Calculated properties

Fe-Rh-Pd compound Fe5Rh4Pd (#123); r2SCAN + spin-orbit coupling; mL(Pd) with spins along the a direction 0.034 μB
Cr3Mn on amorphous SiO2; r2SCAN meta-GGA (remark: a learned potential made the glass); unrelaxed work of separation 1.531 J m-2
Ba-Sr-Ir compound BaSrIr (#11); r2SCAN+rVV10; Drude plasma energy ħΩ_p 1.75 eV; RMS Fermi velocity 2.71 ×10⁵ m/s; product of resistivity and mean free path 48.1 ×10⁻¹⁶ Ω m²; minimum plasma frequency 1.51 eV; Drude plasma energy (maximum over directions) 1.98 eV; ρ0λ along the best axis 39.6 ×10⁻¹⁶ Ω m²
tetragonal CoPt(100)/orthorhombic zinc monoantimonide (100) Schottky contact; r2SCAN+rVV10 with HSE06 band edges (remark: this method failed a lab check: a barrier's change between two metals on one substrate); electron injection barrier 0.51 eV; hole injection barrier 0.07 eV
Mg-Pd-Pt compound Mg4Pd2Pt (#166); r2SCAN meta-GGA; EFG tensor eigenvalue Vzz for Pt -1.98 ×10²¹ V/m²; EFG asymmetry parameter η at the Pt site 0.00
BiITe on In2Se3-tet; r2SCAN+rVV10; interface dipole -0.005 eV
Mo-Pd-Pt compound MoPd6Pt (#38); r2SCAN meta-GGA; EFG tensor eigenvalue Vzz for Pt 8.28 ×10²¹ V/m²; EFG asymmetry parameter η at the Pt site 0.75
Cu2HgSiTe3Se (#8); GW (G0W0@HSE06); calculated minimum direct band gap 1.00 eV; calculated Eg^SOC 0.86 eV; calculated minimum vertical band gap in the presence of SOC 0.91 eV
Y-Ir-Ga compound YIr2Ga5 (#71); r2SCAN meta-GGA; EFG tensor eigenvalue Vzz for Ir 13.8 ×10²¹ V/m²; EFG asymmetry parameter η at the Ir site 0.63; magnitude of CQ(Ir) 273 MHz; highest-frequency Ir NQR line 145 MHz
Ba2HgWO6 (barium mercury tungsten oxide) (#12); r2SCAN meta-GGA; magnitude of CQ(Hg) 30.1 MHz; highest-frequency Hg NQR line 15.4 MHz
Zn4V2O9 (zinc vanadium oxide) (#165); r2SCAN meta-GGA; polaron-renormalized electron effective mass 2.7 mₑ
WNi2Ir (I-4m2); r2SCAN meta-GGA; EFG tensor eigenvalue Vzz for Ir -7.80 ×10²¹ V/m²; EFG asymmetry parameter η at the Ir site 0.00; magnitude of CQ(Ir) 154 MHz; highest-frequency Ir NQR line 76.9 MHz
Pd2AuSb (P4/mmm); r2SCAN meta-GGA; EFG tensor eigenvalue Vzz for Au 6.15 ×10²¹ V/m²; EFG asymmetry parameter η at the Au site 0.00
chalcopyrite copper indium sulfide (#122), S self-interstitial; HSE06 hybrid DFT; donor level (0/+1) above Ev 0.03 eV; donor level (0/+1) below Ec 1.17 eV
PtSn2/Ga2AsSb(001) interface; r2SCAN with HSE06 band edges (remark: this method failed its lab check); electron injection barrier 0.14 eV; hole injection barrier 0.27 eV
Sr2Sb2O2Te3 (#12); r2SCAN+rVV10 shifted to the HSE06 gap; absorption coefficient at 589 nm from direct transitions 48 per μm